Calculated properties

Calculations on orthorhombic Hf3 Mg3 Ni1 Pd5 [Cmm2, orthorhombic] (P = 16 GPa) with r2SCAN meta-GGA yield a volume per atom of 15.1 Å³ per atom.